Computed values

| Crystal | Space group | Case | Functional | Remark | N(E) within ~0.4 eV of EF [states/eV per atom] |
|---|---|---|---|---|---|
| Ag₁₁CuSn₄ | Pmm2 | under biaxial strain of +2.4% in the (001) plane, other dimensions fixed | revTPSS | doubtful: the k-mesh, or the interpolation on it, may be too coarse | 0.262 |
| ordered Cd₀.₇₅Hg₀.₂₅O | Pm-3m | - | GGA-PBE | - | 0.093 |
| NbMoS₃Se | P3m1 | at 6 GPa | DFT-LDA | doubtful | 0.360 |
| KScN₂I₂ | P4/mbm | - | TPSS | - | 0.373 |